At the DFT (r2SCAN) level, monoclinic BaTiS3 in Cc shows an average Bader volume of Ba of 26.6 Å^3, an average Bader volume of Ti of 8.8 Å^3 and an average Bader volume of S of 27.7 Å^3. At the DFT (r2SCAN) level, trigonal Ba2Pd4AlSn in P-3m1 shows an average Bader volume of Ba of 29.0 Å^3, an average Bader volume of Pd of 25.5 Å^3, an average Bader volume of Al of 15.1 Å^3 and an average Bader volume of Sn of 25.2 Å^3. At the DFT (r2SCAN) level, trigonal Hf2Ni6Al in P-3m1 shows an average Bader volume of Hf of 13.2 Å^3, an average Bader volume of Ni of 14.2 Å^3 and an average Bader volume of Al of 5.8 Å^3. According to DFT (r2SCAN), tetragonal CaRh2Zn4 in P42/mnm has an average Bader volume of Ca of 13.4 Å^3, an average Bader volume of Rh of 22.4 Å^3 and an average Bader volume of Zn of 14.2 Å^3. At the r²SCAN+U level, K2Mn(SO4)F3 in P21/c shows an average Bader volume of K of 20.3 Å^3, an average Bader volume of Mn of 7.6 Å^3, an average Bader volume of S of 3.5 Å^3, an average Bader volume of O of 16.8 Å^3 and an average Bader volume of F of 15.4 Å^3. At the r²SCAN+rVV10 level, Y6InSi2Te3 in C2/m shows an average Bader volume of Y of 17.0 Å^3, an average Bader volume of In of 39.5 Å^3, an average Bader volume of Si of 36.0 Å^3 and an average Bader volume of Te of 40.7 Å^3. At the r²SCAN+U level, trigonal NaCoScCl6 in P-31c shows an average Bader volume of Na of 9.7 Å^3, an average Bader volume of Co of 10.6 Å^3, an average Bader volume of Sc of 9.6 Å^3 and an average Bader volume of Cl of 30.7 Å^3. According to r²SCAN+rVV10, monoclinic Cs2PbCd2S4 in C2/m has an average Bader volume of Cs of 37.3 Å^3, an average Bader volume of Pb of 24.4 Å^3, an average Bader volume of Cd of 19.3 Å^3 and an average Bader volume of S of 31.9 Å^3. According to DFT (r2SCAN), tetragonal Y2BiO2 in I4/mmm has an average Bader volume of Y of 14.4 Å^3, an average Bader volume of Bi of 45.2 Å^3 and an average Bader volume of O of 13.5 Å^3. According to r²SCAN+rVV10, CaSb2Te4 in R-3m has an average Bader volume of Ca of 14.7 Å^3, an average Bader volume of Sb of 25.7 Å^3 and an average Bader volume of Te of 41.1 Å^3. At the DFT (r2SCAN) level, tetragonal LaAgAl3 in I-4m2 shows an average Bader volume of La of 23.7 Å^3, an average Bader volume of Ag of 26.1 Å^3 and an average Bader volume of Al of 18.7 Å^3. According to DFT (r2SCAN), hexagonal Ni6BP2 in P-62m has an average Bader volume of Ni of 9.5 Å^3, an average Bader volume of B of 7.7 Å^3 and an average Bader volume of P of 12.4 Å^3. At the r²SCAN+rVV10 level, monoclinic La8As3P4 in C2/m shows an average Bader volume of La of 25.2 Å^3, an average Bader volume of As of 35.5 Å^3 and an average Bader volume of P of 33.3 Å^3. At the DFT (r2SCAN) level, rhombohedral La2Mg16Al in R3m shows an average Bader volume of La of 30.5 Å^3, an average Bader volume of Mg of 14.5 Å^3 and an average Bader volume of Al of 44.2 Å^3. At the r²SCAN+rVV10 level, monoclinic SnGeO3 in P21/c shows an average Bader volume of Sn of 26.9 Å^3, an average Bader volume of Ge of 8.0 Å^3 and an average Bader volume of O of 16.6 Å^3. According to r²SCAN+rVV10, C7H12Cl3NO4 in P-1 has an average Bader volume of C of 7.0 Å^3, an average Bader volume of H of 5.1 Å^3, an average Bader volume of O of 16.6 Å^3, an average Bader volume of N of 12.6 Å^3 and an average Bader volume of Cl of 28.7 Å^3. According to DFT (r2SCAN), rhombohedral Zr3VCo8 in R3m has an average Bader volume of Zr of 13.5 Å^3, an average Bader volume of V of 12.1 Å^3 and an average Bader volume of Co of 13.6 Å^3. According to DFT (r2SCAN), tetragonal CaFe4Ge6 in I-42m has an average Bader volume of Ca of 12.8 Å^3, an average Bader volume of Fe of 12.2 Å^3 and an average Bader volume of Ge of 18.6 Å^3. At the DFT (r2SCAN) level, Cu7O4(TeO4)2(SO4)2 in P-1 shows an average Bader volume of Cu of 9.7 Å^3, an average Bader volume of Te of 17.9 Å^3, an average Bader volume of S of 3.5 Å^3 and an average Bader volume of O of 13.9 Å^3. At the DFT (r2SCAN) level, orthorhombic CaZnOS in Pca21 shows an average Bader volume of Ca of 13.0 Å^3, an average Bader volume of Zn of 11.6 Å^3, an average Bader volume of O of 14.7 Å^3 and an average Bader volume of S of 31.4 Å^3. According to r²SCAN+U, triclinic Fe4O5F3 in P1 has an average Bader volume of Fe of 7.5 Å^3, an average Bader volume of O of 12.7 Å^3 and an average Bader volume of F of 11.9 Å^3. According to r²SCAN+rVV10, tetragonal Sn3Sb2As in I4/mmm has an average Bader volume of Sn of 24.2 Å^3, an average Bader volume of Sb of 30.5 Å^3 and an average Bader volume of As of 27.4 Å^3. According to r²SCAN+rVV10, MgN2Cl2 in C2/m has an average Bader volume of Mg of 5.4 Å^3, an average Bader volume of N of 18.5 Å^3 and an average Bader volume of Cl of 30.8 Å^3. At the DFT (r2SCAN) level, MgIrGe2 in Cmcm shows an average Bader volume of Mg of 6.0 Å^3, an average Bader volume of Ir of 24.6 Å^3 and an average Bader volume of Ge of 18.0 Å^3.